Relaxed structures from a DFT study of La on Hf's site next to N on O's site in HfSiO4 (I41/amd)

They can include metastable forms, forms that only their symmetry keeps from distorting, and reference structures, such as a clean host or a free molecule. Many lattices were held, and may come from another functional. Learned potentials proposed many of the starting structures, and made any amorphous part.

A supercell with the defect (15 Hf, 1 La, 1 N, 63 O and 16 Si atoms, net moment 2 μB), relaxed in r2SCAN:
96
Lattice="-6.5812 -6.5812 -5.9708 -6.5812 6.5812 5.9708 -6.5812 6.5812 -5.9708" pbc="T T T"
O -13.159 0.431 -10.774
Si -13.161 1.649 -9.702
O -14.378 1.646 -8.631
O -11.949 1.65 -8.622
Hf -9.871 1.615 -8.216
O -9.87 -2.811 -7.786
O -9.87 -0.413 -7.793
O -16.451 3.708 -7.786
O -9.87 3.638 -7.64
O -13.189 3.72 -7.112
Si -9.871 -1.606 -6.703
Hf -13.158 1.642 -6.717
Si -16.452 4.932 -6.725
Si -9.87 4.787 -6.56
O -11.092 1.612 -6.293
O -8.65 1.612 -6.292
O -17.667 4.939 -5.653
O -15.236 4.939 -5.653
O -11.084 -1.632 -5.64
O -8.657 -1.631 -5.64
O -11.111 4.883 -5.562
O -8.63 4.883 -5.562
Hf -6.596 -1.642 -5.23
Si -9.871 1.627 -5.227
Hf -13.193 4.932 -5.199
Hf -6.547 4.932 -5.198
O -6.589 -3.725 -4.819
O -13.159 0.433 -4.817
O -6.582 0.433 -4.818
O -13.173 2.858 -4.8
O -6.569 2.859 -4.8
O -13.164 7.012 -4.804
O -9.871 2.849 -4.162
O -16.452 6.932 -4.188
O -9.872 6.994 -4.17
O -9.872 0.424 -4.141
Hf -9.871 -1.652 -3.74
Si -13.165 1.639 -3.734
Si -6.578 1.639 -3.734
Hf -9.871 4.926 -3.686
Hf -16.452 4.963 -3.734
Si -13.162 8.23 -3.732
O -7.888 -1.654 -3.279
O -5.533 -1.621 -3.331
O -14.383 4.939 -3.32
O -11.957 4.935 -3.288
O -7.784 4.935 -3.287
O -5.358 4.939 -3.319
O -14.378 1.645 -2.652
O -11.952 1.637 -2.658
O -7.791 1.636 -2.658
O -5.365 1.647 -2.652
O -14.373 8.23 -2.651
O -11.945 8.227 -2.66
Hf -9.871 1.626 -2.261
Hf -3.29 1.791 -2.287
Hf -9.871 8.232 -2.254
Si -6.677 -1.646 -2.213
Si -13.179 4.936 -2.228
Si -6.562 4.936 -2.228
O -9.871 3.703 -1.87
O -9.871 6.159 -1.867
O -9.87 -0.429 -1.816
N -3.289 -0.288 -1.506
O -13.222 3.708 -1.172
O -6.521 3.709 -1.171
O -13.211 6.158 -1.169
O -6.531 6.159 -1.168
O -6.596 -0.433 -1.138
O -13.134 10.301 -1.14
Si -9.871 4.93 -0.811
Hf -13.15 1.646 -0.748
Hf -6.592 1.647 -0.748
Hf -13.165 8.223 -0.747
O -11.085 1.62 -0.352
O -8.657 1.621 -0.352
O -4.502 1.643 -0.346
O -2.077 1.643 -0.345
O -11.086 8.249 -0.346
O -8.656 8.248 -0.345
O -11.163 4.927 0.15
O -8.579 4.928 0.15
Si -9.871 1.562 0.717
Si -3.29 1.63 0.739
Hf -6.564 4.939 0.742
Si -9.871 8.321 0.72
O -6.571 2.856 1.152
O -9.87 2.691 1.848
O -3.29 2.847 1.808
O -9.871 9.549 1.781
O -9.873 7.206 1.872
La -9.871 4.935 2.208
O -7.627 4.959 2.64
O -5.272 4.926 2.693
Si -6.483 4.934 3.758
O -6.563 6.148 4.833

A supercell with the defect (15 Hf, 1 La, 1 N, 63 O and 16 Si atoms, net moment 2 μB), relaxed in HSE06:
96
Lattice="-6.5812 -6.5812 -5.9708 -6.5812 6.5812 5.9708 -6.5812 6.5812 -5.9708" pbc="T T T"
O -13.16 0.433 -10.777
Si -13.161 1.647 -9.703
O -14.375 1.644 -8.628
O -11.952 1.647 -8.62
Hf -9.871 1.614 -8.219
O -9.87 -2.804 -7.79
O -9.871 -0.413 -7.793
O -16.452 3.71 -7.787
O -9.872 3.644 -7.653
O -13.189 3.722 -7.111
Si -9.87 -1.603 -6.703
Hf -13.159 1.642 -6.717
Si -16.452 4.932 -6.725
Si -9.872 4.768 -6.551
O -11.089 1.618 -6.295
O -8.653 1.618 -6.295
O -17.666 4.94 -5.652
O -15.239 4.94 -5.652
O -11.082 -1.632 -5.639
O -8.659 -1.632 -5.639
O -11.11 4.877 -5.558
O -8.633 4.877 -5.559
Hf -6.595 -1.643 -5.23
Si -9.871 1.628 -5.227
Hf -13.195 4.931 -5.198
Hf -6.547 4.932 -5.199
O -6.588 -3.729 -4.82
O -13.161 0.435 -4.819
O -6.58 0.435 -4.819
O -13.174 2.856 -4.802
O -6.567 2.856 -4.802
O -13.163 7.014 -4.807
O -9.871 2.846 -4.158
O -16.453 6.932 -4.187
O -9.87 6.997 -4.168
O -9.871 0.427 -4.14
Hf -9.871 -1.652 -3.738
Si -13.165 1.639 -3.734
Si -6.576 1.639 -3.733
Hf -9.871 4.927 -3.684
Hf -16.452 4.966 -3.736
Si -13.162 8.229 -3.732
O -7.886 -1.654 -3.28
O -5.533 -1.624 -3.333
O -14.381 4.94 -3.321
O -11.96 4.935 -3.29
O -7.781 4.936 -3.29
O -5.36 4.941 -3.321
O -14.376 1.648 -2.651
O -11.955 1.635 -2.656
O -7.786 1.635 -2.655
O -5.365 1.648 -2.65
O -11.948 8.225 -2.657
O -14.371 8.229 -2.65
Hf -9.871 1.625 -2.261
Hf -3.289 1.803 -2.288
Hf -9.87 8.233 -2.254
Si -6.676 -1.648 -2.215
Si -13.178 4.936 -2.228
Si -6.563 4.936 -2.228
O -9.871 3.705 -1.873
O -9.871 6.155 -1.87
O -9.871 -0.431 -1.818
N -3.29 -0.292 -1.497
O -13.218 3.711 -1.169
O -6.524 3.712 -1.169
O -13.208 6.155 -1.165
O -6.533 6.156 -1.165
O -6.592 -0.437 -1.137
O -13.135 10.304 -1.141
Si -9.871 4.929 -0.812
Hf -13.152 1.647 -0.748
Hf -6.59 1.646 -0.747
Hf -13.164 8.223 -0.746
O -11.083 1.62 -0.354
O -8.659 1.62 -0.354
O -4.498 1.642 -0.349
O -2.081 1.642 -0.349
O -11.082 8.247 -0.345
O -8.659 8.247 -0.345
O -11.157 4.925 0.154
O -8.584 4.926 0.154
Si -9.871 1.562 0.717
Si -3.289 1.632 0.738
Hf -6.565 4.939 0.741
Si -9.87 8.319 0.724
O -6.572 2.853 1.15
O -9.872 2.687 1.849
O -3.289 2.844 1.812
O -9.87 9.55 1.783
O -9.87 7.209 1.881
La -9.871 4.932 2.199
O -7.628 4.959 2.636
O -5.275 4.928 2.69
Si -6.485 4.934 3.755
O -6.57 6.145 4.833

A supercell with the defect (15 Hf, 1 La, 1 N, 63 O and 16 Si atoms, net moment 2 μB), relaxed in PBEsol:
96
Lattice="-6.5812 -6.5812 -5.9708 -6.5812 6.5812 5.9708 -6.5812 6.5812 -5.9708" pbc="T T T"
O -13.157 0.428 -10.784
Si -13.161 1.648 -9.702
O -14.38 1.645 -8.622
O -11.947 1.652 -8.612
Hf -9.871 1.621 -8.211
O -9.87 -2.817 -7.794
O -9.871 -0.411 -7.803
O -16.452 3.707 -7.798
O -9.872 3.642 -7.644
O -13.188 3.717 -7.102
Si -9.871 -1.608 -6.705
Hf -13.158 1.642 -6.718
Si -16.452 4.932 -6.725
Si -9.871 4.821 -6.574
O -11.094 1.614 -6.303
O -8.648 1.614 -6.303
O -11.087 -1.631 -5.632
O -8.655 -1.631 -5.632
O -17.669 4.94 -5.642
O -15.235 4.94 -5.642
O -11.113 4.89 -5.554
O -8.629 4.89 -5.555
Hf -6.595 -1.643 -5.229
Si -9.871 1.631 -5.228
Hf -13.191 4.932 -5.2
Hf -6.551 4.932 -5.2
O -6.593 -3.725 -4.83
O -13.158 0.431 -4.827
O -6.582 0.43 -4.827
O -13.173 2.86 -4.81
O -6.568 2.86 -4.81
O -13.166 7.01 -4.814
O -9.871 2.853 -4.151
O -16.453 6.941 -4.173
O -9.871 6.99 -4.154
O -9.871 0.424 -4.133
Hf -9.871 -1.651 -3.743
Si -13.164 1.638 -3.734
Si -6.578 1.638 -3.734
Hf -9.871 4.925 -3.688
Hf -16.452 4.963 -3.732
Si -13.163 8.229 -3.732
O -7.886 -1.658 -3.292
O -5.527 -1.625 -3.34
O -14.386 4.939 -3.328
O -11.954 4.933 -3.297
O -7.788 4.933 -3.298
O -5.356 4.939 -3.328
O -11.943 8.226 -2.651
O -14.378 1.643 -2.642
O -11.948 1.636 -2.649
O -7.793 1.635 -2.649
O -5.363 1.643 -2.642
O -14.377 8.234 -2.642
Hf -9.871 1.628 -2.26
Hf -3.289 1.775 -2.285
Hf -9.871 8.23 -2.254
Si -6.676 -1.648 -2.214
Si -13.178 4.935 -2.228
Si -6.564 4.935 -2.228
O -9.87 3.7 -1.873
O -9.871 6.161 -1.869
O -9.871 -0.426 -1.827
N -3.29 -0.277 -1.527
O -13.221 3.705 -1.162
O -6.521 3.705 -1.163
O -13.209 6.16 -1.159
O -6.533 6.16 -1.16
O -6.602 -0.432 -1.129
O -13.136 10.299 -1.132
Si -9.871 4.929 -0.803
Hf -13.147 1.644 -0.749
Hf -6.595 1.644 -0.749
Hf -13.165 8.223 -0.747
O -11.087 1.626 -0.36
O -8.655 1.626 -0.359
O -4.506 1.638 -0.353
O -2.074 1.638 -0.353
O -11.088 8.25 -0.357
O -8.653 8.249 -0.357
O -11.165 4.925 0.167
O -8.576 4.925 0.167
Si -9.871 1.571 0.72
Si -3.29 1.623 0.741
Hf -6.565 4.939 0.742
Si -9.871 8.321 0.717
O -6.568 2.857 1.141
O -3.29 2.847 1.813
O -9.87 9.547 1.791
O -9.872 2.708 1.859
O -9.871 7.196 1.872
La -9.871 4.944 2.222
O -7.633 4.958 2.63
O -5.275 4.924 2.678
Si -6.485 4.934 3.757
O -6.56 6.15 4.841

A supercell with the defect (15 Hf, 1 La, 1 N, 63 O and 16 Si atoms, net moment 2 μB), relaxed in RPBE:
96
Lattice="-6.5812 -6.5812 -5.9708 -6.5812 6.5812 5.9708 -6.5812 6.5812 -5.9708" pbc="T T T"
O -13.157 0.425 -10.774
Si -13.161 1.649 -9.702
O -14.383 1.644 -8.632
O -11.943 1.654 -8.623
Hf -9.871 1.622 -8.215
O -9.87 -2.821 -7.784
O -9.871 -0.409 -7.794
O -16.452 3.703 -7.787
O -9.872 3.64 -7.642
O -13.186 3.714 -7.111
Si -9.87 -1.608 -6.704
Hf -13.158 1.642 -6.718
Si -16.452 4.932 -6.725
Si -9.871 4.816 -6.576
O -11.098 1.614 -6.293
O -8.644 1.614 -6.293
O -17.672 4.94 -5.652
O -15.232 4.94 -5.652
O -11.09 -1.632 -5.641
O -8.651 -1.632 -5.64
O -11.117 4.892 -5.568
O -8.625 4.892 -5.569
Hf -6.593 -1.643 -5.226
Si -9.871 1.631 -5.229
Hf -13.192 4.933 -5.199
Hf -6.55 4.933 -5.2
O -6.592 -3.721 -4.819
O -13.16 0.426 -4.818
O -6.581 0.426 -4.817
O -13.174 2.863 -4.799
O -6.568 2.863 -4.799
O -13.166 7.006 -4.803
O -9.871 2.859 -4.162
O -16.453 6.94 -4.183
O -9.87 6.987 -4.165
O -9.871 0.422 -4.142
Hf -9.871 -1.652 -3.743
Si -13.164 1.637 -3.734
Si -6.577 1.637 -3.734
Hf -9.871 4.926 -3.688
Hf -16.452 4.963 -3.732
Si -13.162 8.23 -3.732
O -7.886 -1.657 -3.282
O -5.518 -1.623 -3.327
O -14.389 4.94 -3.319
O -11.95 4.933 -3.288
O -7.792 4.933 -3.288
O -5.353 4.939 -3.319
O -14.382 1.637 -2.652
O -11.945 1.637 -2.659
O -7.797 1.636 -2.659
O -5.359 1.637 -2.652
O -14.38 8.236 -2.652
O -11.94 8.226 -2.661
Hf -9.871 1.628 -2.26
Hf -3.289 1.774 -2.286
Hf -9.871 8.23 -2.254
Si -6.673 -1.648 -2.213
Si -13.178 4.934 -2.228
Si -6.564 4.934 -2.228
O -9.87 3.697 -1.864
O -9.871 6.164 -1.859
O -9.871 -0.422 -1.816
N -3.29 -0.281 -1.523
O -13.223 3.701 -1.173
O -6.518 3.701 -1.173
O -13.209 6.164 -1.17
O -6.533 6.164 -1.17
O -6.599 -0.428 -1.138
O -13.138 10.295 -1.141
Si -9.87 4.929 -0.802
Hf -13.148 1.645 -0.749
Hf -6.594 1.644 -0.748
Hf -13.165 8.223 -0.747
O -11.09 1.629 -0.35
O -8.651 1.629 -0.35
O -4.509 1.64 -0.343
O -2.07 1.64 -0.343
O -11.092 8.245 -0.347
O -8.65 8.245 -0.347
O -11.166 4.924 0.161
O -8.575 4.925 0.16
Si -9.871 1.573 0.719
Si -3.289 1.625 0.741
Hf -6.567 4.938 0.744
Si -9.871 8.317 0.718
O -6.568 2.861 1.152
O -9.872 2.714 1.847
O -3.289 2.852 1.804
O -9.87 9.547 1.782
O -9.871 7.188 1.863
La -9.871 4.944 2.22
O -7.642 4.959 2.643
O -5.274 4.925 2.688
Si -6.488 4.934 3.758
O -6.563 6.153 4.833
